compound & system & functional & remark & surface energy [J/m²] \\
\hline
(110)-oriented fluorite-type In$_2$Au surface & 4.6 Å film & PBE & doubtful: it includes the strain energy of another functional's geometry & 0.55 \\